First-principles data

crystal & symmetry & case & method & remark & result \\
\hline
AgCaSCl & R3m & - & r2SCAN+rVV10 & - & lowest zone-centre optic mode frequency (negative when imaginary) 87.10 cm⁻¹ \\
In$_{5}$NAs$_{4}$ & Imm2 & - & r2SCAN & - & calculated energy gap 0.00 eV \\
MgZr$_{3}$ & Pmmm & on the lattice of Zr3Zn & optB86b-vdW & doubtful & Fermi velocity averaged over the Fermi surface 2.996 10⁵ m/s \\
ZnPd$_{5}$Hf & P4/mmm & - & PET-OMat-S (machine-learned potential) & - & single-crystal elastic constant C44 69.46 GPa; Poisson's ratio ν$_{H}$ in the Hill approximation 0.329; longitudinal sound velocity v$_{l}$ (polycrystalline) 4.286 km s⁻¹; S-wave velocity of the polycrystalline material 2.164 km s⁻¹; θ$_{D}$^el 283.6 K \\
Au4Al2Sn3BiSb2 & I-42m & - & r2SCAN & without LO-TO splitting & ω$_{max}$(Γ) 208 cm⁻¹ \\
YLiSSe & R3m & - & HSE06 & - & calculated energy gap 2.65 eV \\
AlPt$_{2}$Ti & Fm$\bar{3}$m & - & AM05 & - & DOS within ~0.2 eV of E$_{F}$ 0.836 states/eV per atom; Fermi velocity averaged over the Fermi surface 3.948 10⁵ m/s \\
AlBNP & Pmm2 & -2% biaxial strain in the (010) plane & HSE06 & - & DOS within ~0.2 eV of E$_{F}$ 0.135 states/eV per atom; avg. in-plane stress (+ = tension) -4.922 GPa \\